| formula | symmetry | system | functional | remark | result |
|---|---|---|---|---|---|
| dissociation of adsorbed CH3CHCHC into adsorbed CH2CHCHC and H on the Co/Si-terminated CoSi(100) surface | - | - | harmonic transition-state theory on rev-vdW-DF2 | this method missed its lab check on barriers | log10 kf(200 °C) in s⁻¹ 3.1; log10 kf(300 °C) in s⁻¹ 4.8; log10 kf(400 °C) in s⁻¹ 5.9; log10(k_rev/s⁻¹) at 300 °C, per site at unit coverages 7.1 |
| gas-phase reaction Ti(NEtMe)4 + NH3 → Ti(NH2)(NEtMe)3 + HNEtMe | - | - | ωB97M(2)//PBE0-D3(BJ) | not checked against measurements | ΔH_rxn at 298 K 11.4 kJ mol⁻¹ |
| amorphous In-Ga-Zn-O (In:Ga:Zn = 1:1:4) | - | Zn atom (bonded to 4 O at 1.89 to 2.02 Å), defect-free, quenched sample 4 | LAK on r2SCAN geometries | such values missed their lab check; a learned potential made the glass | ⁶⁷Zn NQCC (C_Q) -13.4 MHz |
| amorphous In-Zn oxide (In:Zn = 1:5) | - | O atom (bonded to 1 In and 2 Zn; to 1 In and 3 Zn without the defect; 3.49 Å from the defect) at an O vacancy (charge 0; the missing O was bonded to 1 In and 4 Zn; nearest metals Zn at 1.7 Å, Zn at 1.7 Å, In at 2.3 Å, Zn at 2.3 Å and Zn at 2.4 Å) | LAK on r2SCAN geometries | such values missed their lab check; a learned potential made the glass; it may ionize in a larger cell; the sign means little, as η is near 1 | ¹⁷O quadrupolar coupling constant C_Q 3.53 MHz |
| RP-phase Ca2HfO4 | - | stress-free, space group Pbca, the ideal Ruddlesden-Popper cell's axes a ≤ b | PBEsol on r2SCAN+rVV10 geometries | not checked against measurements | average Born effective charge of O along the a axis -2.54 e; mean O BEC along b -2.54 e; avg. O Born effective charge (BEC, cc component) -2.46 e |
| NbC | Fm-3m | neutral Nb vacancy, removed Nb referred to the pure element | PBEsol on rescaled r2SCAN geometries | not checked against measurements; the defect's cell may have distorted, which slightly raises its energy | formation enthalpy 5.09 eV |
| diamond cubic Si | Fd-3m | Bi on Si's site next to interstitial N, charge +2, atom: N with 3 Si at 1.71 to 1.78 Å, part of the defect | PBEsol ΔSCF on r2SCAN geometries | such values missed their lab check; one k-point can split like atoms by about 0.3 eV | N 1s binding energy minus that of nitrogen substituting for silicon in charge state -1 0.81 eV |
| the reaction CHCHCH* → C2H2* + CH* on Si-terminated MnP-type RhSi(011) (axes b < a < c) | - | - | rev-vdW-DF2 | - | length of the breaking C-C bond at the TS 2.08 angstrom; ν‡ (magnitude of the imaginary frequency, fixed slab) 281 cm^-1; q_ads(TS), net Bader charge -1.64 e; ΔZPE‡ (forward) -0.09 eV |
| reaction Ru(acac)2(CO)2(g) + 1/9 (CH3)3CNH2(g) → Ru(s) + Hacac(g) + 16/9 CH3CCH(g) + 2 CO2(g) + 1/9 HCN(g) | - | Hacac: acetylacetone (enol), acac: acetylacetonate | r2SCAN+rVV10//rev-vdW-DF2 | this method missed its lab check, putting depositions too far uphill | ΔE_elec of reaction 3.98 eV; ΔrG at 200 °C, pi = 1 bar for every gas 0.86 eV; ΔrG at 300 °C, pi = 1 bar for every gas 0.27 eV; ΔrG at 400 °C, pi = 1 bar for every gas -0.31 eV |
| wurtzite AlN with 25% Zn and 25% Si on the cation sublattice | - | stress-free, one quasi-random Al24Zn12Si12N48 cell, uniform polarization reversal through the layered hexagonal structure | LDA | the same calculation in r2SCAN+rVV10 missed its lab check; real films switch at far lower fields | forward intrinsic coercive field (maximum-slope estimate from the switching path) 42.1 MV/cm; intrinsic coercive field from the maximum slope of the switching path, backward 40.3 MV/cm |
| ISF in GaAs0.25P0.75 (zinc blende, random alloy, (111) fault plane) | - | without segregation | PBEsol on r2SCAN geometries | the same calculation in r2SCAN missed its lab check | excess energy of the fault per unit area 39.0 mJ/m² |
| product-complex minimum on the gas-phase potential energy surface for H2O + SiF(OSiH3)3 → HF + Si(OH)(OSiH3)3 | - | singlet; second reactant: a molecular model of a fluoride; surface modeled: silica | ωB97M-V//ωB97X-D3(BJ) | not checked against measurements | enthalpy change from the free reactants at 298 K 7.5 kJ mol⁻¹ |
| YAl3N4 | Cm | Sb substituting for Y (SbY), an ordered alloy | r2SCAN with HSE06 band edges | a further charge may be stable | maximum stable charge state 2 e; lowest stable charge state 0.00 e |
| InGaZnO4 in a low-density amorphous state at 4.75 g/cm³ | - | O atom (of a hydroxyl; neighbours Ga at 1.92 Å (which has 4 O), In at 2.15 Å (5 O); H at 0.973 Å; 0.97 Å from the defect) at interstitial H (charge +1; as a hydroxyl; nearest metals Ga at 2.6 Å, In at 2.8 Å, Ga at 2.9 Å, Zn at 3.0 Å and Zn at 3.4 Å), 1 eV broadening, energy scale calibrated to ZnO's measured peak | LAK with a full core hole on r2SCAN geometries | such values missed their lab check; a learned potential made the glass | leading-edge position of the O K-edge XAS at σ_abs = 0.25 Mb 534.00 eV; normalized first moment of the O K-edge XAS spectrum over 528–548 eV 539.24 eV; energy position of peak 1 of 2 in the O K-edge X-ray absorption near-edge structure 536.6 eV; photon energy of O K-edge absorption peak 2 of 2 544.5 eV |
| a free-standing (0001) film of 4 cation layers cut from α (corundum, R-3c) Ga2O3 | - | indexed on a 5.0 × 5.0 × 13.4 Å cell, bare | r2SCAN on r2SCAN+rVV10 geometries | not checked against measurements | surface formation energy (mean of both faces) 1.26 J/m2; energy relative to the bulk β (C2/m) phase 453.9 meV per cation; energy of the crystal that it was cut from relative to the bulk β (C2/m) phase 28.6 meV per cation; magnitude of the vacuum potential step across the slab 0.00 eV |
| encounter complex of RhCl(CO)2 and CH3CH(CH3)OH in the gas-phase protolysis yielding Rh(CH3CH(CH3)O)(CO)2 and HCl | - | singlet | PW6B95-D3(BJ)//ωB97X-D3(BJ) | not checked against measurements | enthalpy change from the free reactants at 298 K -119.3 kJ mol⁻¹ |
| AlH2 adsorbed on the Pt (111) facet | - | - | optB88-vdW//rev-vdW-DF2 | the same calculation in rev-vdW-DF2 missed its lab check; a bond is so stretched that an adsorbate may be little more than its pieces | formation energy referenced to solid aluminum and H2 gas -2.00 eV |
| monoclinic HfO2 | - | F-F pair (FO–FO), in its lowest form at each charge | HSE06 | the pair may not be bound; not checked against measurements | relaxation volume in charge state +2 with the Fermi level at the valence band maximum 1.1 Å^3; V_rel (q = +2, EF = CBM) 1.2 Å^3; change in formation energy per unit tensile biaxial strain in the (001) plane for charge state +2 with the Fermi level at the valence band maximum 22 meV/%; strain derivative of the defect formation energy under uniaxial tension along [100], charge state +2, Fermi level at the VBM 56 meV/% |
| CaAg2Ge2 | I4/mmm | - | r2SCAN with spin–orbit coupling + Boltzmann transport | the same calculation in r2SCAN missed its lab check | ρph along the a axis at 673 K 33.3 μΩ cm; electron-phonon resistivity at 673 K along [001] 19.8 μΩ cm; orientationally averaged phonon-limited resistivity at 673 K 27.2 μΩ cm |
| rupture of the Si–O bond of Si(OSiH3)2(NH2)-OSiH3 (a model cluster for silicon oxynitride) by a water molecule with the aid of H3PO4 in aqueous solution | - | 3 further explicit waters, etchant at 1 mol/L, associative path | ωB97M-V/SMD//B3LYP-D4 | this method missed its lab check | ΔG‡(25 °C, largest rise from reactants or any earlier minimum) 30.6 kJ mol⁻¹; log10 of the per-bond transition state theory rate in s⁻¹ at 25 °C in 1 M etchant 7.4; log_10 of the second-order transition-state theory rate constant per bond in M⁻¹ s⁻¹ (25 °C, dilute limit) 7.4 |
| gaseous SbH2(NEtMe) | - | name: (ethylmethylamido)dihydridoantimony | ωB97X-D3(BJ) | - | length of the shortest bond between central Sb and ligand H 1.706 angstrom; longest Sb–H distance from the central atom to a ligand 1.721 angstrom; distance between Sb and N 2.017 angstrom; hydrogen–antimony–hydrogen angle 91 deg; θ_min(H–Sb–N) 94 deg; largest H–Sb–N bond angle 98 deg |
| vitreous Al2O3 | - | reaction Al-O + H2S → Al-SH + H-O of one molecule with one Al-O bond, at one 1.75 Å bond picked as typical, with the attacked Al bonded to 4 O, and the leaving O to 3 Al at angles of 123° and 132° to the bond | r2SCAN+rVV10 | barely checked against measurements; a learned potential made the glass; other bonds change too; probably about 0.2 eV too low, to judge by coupled cluster on molecules; the search is unsure in glasses with a metal; the attacked bond doesn't fully break | saddle-point energy (isolated molecule + pristine glass taken as zero) 4.21 eV |
| rutile-type TiO2–SiO2 superlattice with (100) interfaces | - | 2 and 1 cation planes in turn, stress-free, space group Pnnm, the ideal rutile cell's axes, single domain at 0 K and fixed strain | r2SCAN+rVV10 with PBEsol's Born charges and ε∞ | this method missed its lab check; undoped rutile TiO2 comes out much too soft | dielectric constant κ normal to the layers, averaged over the field range ±1 MV/cm 31.5; induced polarization P_ind (1 MV/cm, E ⊥ layers) 2.70 μC/cm²; energy storage density (ESD) for a cross-plane field of 1 MV/cm 1.36 J/cm³ |
| 4H-SiC | - | Pd interstitial (Pd_i) | HSE06 | a lower state may be missing; a further charge may be stable; this method missed its lab check | lowest stable charge state 0.00 e |